{"formula": "Cu2ZnGeS3Te", "sg": "Cm, no. 8", "case": "strained +3% in shear between [001] and [010]", "xc": "N12", "calculated min. direct gap [eV]": 0.402}